Computed values

| compound | symmetry | system | method | remark | result |
|---|---|---|---|---|---|
| AuPd | I41/amd | on the lattice of PtPd | GGA-PBEsol | - | electronic density of states near the Fermi level (within about 0.2 eV) 0.757 states/eV per atom; Drude plasma energy ħω_p averaged over directions 5.491 eV; Drude plasma frequency for light polarized in the basal plane 5.576 eV; Drude plasma energy ħω_p along the c axis 5.316 eV; ρ_0λ averaged over transport directions 11.03 10⁻¹⁶ Ω m²; in-plane ρλ product 11.40 10⁻¹⁶ Ω m² |
| Ag1 In3 Ir1 Ti3 | P-6 | - | BEEF-vdW | doubtful: the average over energy may be far from the value at the Fermi level itself, and can even change the other way | electronic density of states near the Fermi level (within about 0.2 eV) 0.892 states/eV per atom |